Calculated properties

formula & system & method & remark & result \\
\hline
fluorine substituting for oxygen in amorphous indium gallium zinc oxide (In:Ga:Zn = 4:1:1) & mean of the values at the individual sites & HSE & a learned potential made the glass; not checked against measurements; some sites trap no further electrons; some of its traps are shallow in r2SCAN, and may ionise in a larger cell & (+1/−1) transition level below the conduction band -1.21 eV \\
O_i in a-In-Ga-Zn-O (In:Ga:Zn = 3:2:1) & at a site where it rests at charge 0 as a peroxide ion, with O bonded to In at 2.11 Å, In at 2.34 Å, In at 2.56 Å, and O bonded to In at 2.17 Å, In at 2.26 Å, In at 2.31 Å & HSE06 (relaxed in HSE06) & a learned potential made the glass; not checked against measurements, and a related check on crystals missed; one site in one model; includes a lasting rearrangement of the glass & (0/−1) acceptor level below the conduction band 0.67 eV; (−1/−2) double acceptor level below the conduction band 1.37 eV; (0/−2) transition level above the valence band 1.57 eV; (0/−1) acceptor level above the valence band 1.92 eV; (−1/−2) double acceptor level above the valence band 1.23 eV \\
interstitial oxygen in amorphous gallium zinc oxide (Ga:Zn = 1:5) & site optimized at q = 0 to a peroxide unit, with Zn neighbors 1.93 and 2.08 Å from one O and 1.94 and 1.98 Å from the other & r²SCAN & a learned potential made the glass; not checked against measurements, and a related check on crystals missed; the RPA puts such levels lower in energy; one site in one model; includes a lasting rearrangement of the glass & (0/−2) transition level below the conduction band 1.01 eV \\
interstitial O in amorphous In-Zn oxide (In:Zn = 5:1) & at a site where it rests at charge 0 as a peroxide ion, with O bonded to Zn at 2.05 Å, In at 2.30 Å, In at 2.37 Å, and O bonded to In at 2.12 Å, In at 2.23 Å, In at 2.39 Å & HSE06 (relaxed in HSE06) & a learned potential made the glass; not checked against measurements, and a related check on crystals missed; one site in one model; includes a lasting rearrangement of the glass & (0/−1) acceptor level below the conduction band 0.90 eV; (−1/−2) double acceptor level below the conduction band 0.26 eV; (0/−1) acceptor level above the valence band 1.07 eV; (−1/−2) double acceptor level above the valence band 1.71 eV \\
fluorine substituting for oxygen in amorphous indium gallium zinc oxide (In:Ga:Zn = 2:1:3) & parent site O, CN = 4: Ga (1.87 Å), Zn (1.97, 2.02, 2.20 Å) & HSE06 (relaxed in HSE06) & a learned potential made the glass; not checked against measurements; one site in one model; includes a lasting rearrangement of the glass & (+1/−1) transition level below the conduction band -0.71 eV \\
interstitial oxygen in amorphous indium gallium oxide (In:Ga = 1:2) & at a site where it rests at charge 0 as a peroxide ion, with O bonded to Ga at 2.01 Å, Ga at 2.10 Å, In at 2.45 Å, and O bonded to Ga at 1.94 Å, In at 2.33 Å & r²SCAN & a learned potential made the glass; not checked against measurements, and a related check on crystals missed; the RPA puts such levels lower in energy; one site in one model & (0/−2) transition level below the conduction band 0.99 eV \\
N on O's site in amorphous InGaZnO4 of low density (4.75 g/cm³) & at an O site originally bonded to Ga at 1.83 Å, Ga at 1.85 Å, Zn at 1.90 Å & HSE & a learned potential made the glass; not checked against measurements, and a related check on crystals missed; the RPA puts such levels lower in energy; one site in one model; includes a lasting rearrangement of the glass & (+1/−1) transition level below the conduction band 0.89 eV \\
nitrogen substituting for oxygen in amorphous indium gallium zinc oxide (In:Ga:Zn = 3:1:1) & where the removed O had bonds to Ga (1.86 Å), Zn (2.06 Å) and In (2.34 and 2.48 Å) & HSE06 (relaxed in HSE06) & a learned potential made the glass; not checked against measurements, and a related check on crystals missed; the RPA puts such levels lower in energy; one site in one model & (+1/−1) transition level below the conduction band 0.33 eV \\